Simulation summary

LAK on r2SCAN geometries predicts that a Ga atom (neighbours O at 1.89, 1.90, 1.91, 1.92 and 1.99 Å; nearest metal Ga at 2.76 Å; 4.85 Å from the defect) at an O vacancy holding one H (charge 0; as H on metal; the missing O was bonded to 3 Ga; nearest metals Ga at 2.0 Å, Ga at 2.1 Å, Ga at 2.1 Å, Ga at 3.0 Å and Ga at 3.2 Å) in Ga2O3 (amorphous) (remark: not checked against measurements; a learned potential made the glass; the isotropic part lacks core polarization; this form is never the stable one in HSE06) has a ⁶⁹Ga isotropic hyperfine coupling constant of 27.9 MHz, a ⁶⁹Ga principal HFCC (smallest in magnitude) of 22.1 MHz, an intermediate-magnitude principal component of the gallium-69 hyperfine interaction of 22.4 MHz and a largest-magnitude principal component of the gallium-69 hyperfine interaction of 39.2 MHz.
r2SCAN on HSE06 geometries gives vanadium replacing In in bixbyite indium(III) oxide (space group Ia-3) (charge 0, spin 1, on the In site with 6 O at a mean 2.19 Å, about C2 symmetry, nucleus: In with 6 O at 2.14 to 2.23 Å, 3.33 Å from the atom with the most spin, mean of 2 alike) (remark: rough, as it's sensitive to the k-mesh; the isotropic part lacks core polarization) an isotropic part of the ¹¹⁵In hyperfine interaction of 83.6 MHz and an axial hyperfine parameter b for indium-115 (with A∥ = a + 2b) of 1.16 MHz.
r2SCAN+rVV10 gives the band of the W-F stretch of F bonded to W (mixed with the bend of OH bonded to two Zn; the lower in wavenumber of 2 such; one mode per cell) at the reacting site before the step O-H* + O-WF5* → (O)2WF4* + HF (earlier: WF6 binds at O-H and loses F as HF) on amorphous InGaZnO4 surface carrying 6.9 × 10¹⁴ OH/cm² (1.2 nm² cell) (remark: one small patch, and a learned potential made the glass) a bond length averaged over the stretching bonds of 1.912 Å, a Cartesian interatomic force constant along the bond of 17.3 eV/Å² and a contribution of the assigned motion to the band of 52 %.
DFT-HSE06 gives S on Si's site next to interstitial Ni in diamond cubic Si (space group Fd-3m) (charge +1, spin 1/2, about C1 symmetry, nucleus: Ni with 1 S at 2.22 Å and 5 Si at 2.28 to 2.57 Å, part of the defect and with the most spin) (remark: transition-metal guests' couplings missed their lab check; the orbital term is left out, and may be large) a b(⁶¹Ni) (A∥ = a_iso + 2b) of 21.3 MHz.
r2SCAN on HSE06 geometries gives S on N's site next to Ti on Al's site in wurtzite AlN (space group P63mc) (charge +1, spin 1/2, about Cs symmetry, nucleus: N with 3 Al at 1.86 to 1.88 Å and 1 Ti at 1.99 Å, 1.99 Å from the atom with the most spin, mean of 2 alike) a ¹⁴N NQCC of -0.65 MHz and a Voronoi spin population of the atom of 0.029 electrons.
DFT-r2SCAN predicts that Re_Ge in diamond-cubic germanium (space group Fd-3m) (in its lowest form at each charge) has a lowest principal elastic dipole moment at charge 0 (positive sign: defect expands the lattice) of -0.1 eV, a P_2 (q = 0), elastic dipole tensor eigenvalue with P_1 ≤ P_2 ≤ P_3 (positive for expansion) of -0.1 eV and a highest principal component of the elastic dipole tensor, P_max (charge state 0, positive for expansion of the host) of 0.8 eV.
r2SCAN-D4/SMD//B3LYP-D4 predicts that the acetic acid-assisted hydrolysis of the Si-N bond of Si(NHSiH3)2(OH)-NHSiH3 (a cluster model of silicon nitride) in aqueous solution (3 further explicit waters, etchant at 1 mol/L, associative path) (remark: this method missed its lab check; ωB97M-V's Si-N barriers are far below those from measured etch rates) has a free energy of activation ΔG_act (25 °C, max. rise from reactants or any prior minimum) of 56.2 kJ/mol and a common logarithm of the transition-state theory (TST) rate per bond per second in 1 molar etchant at 25 °C of 3.0.
DFT-r2SCAN predicts that O_i in dimolybdenum carbide (Mo2C) (space group Pbcn) (another low site, O next to 6 Mo and 2 C, 2.04 Å from the nearest ideal Mo site) (remark: rough, from a coarse k-mesh) has a relaxation volume of 5.3 Å³.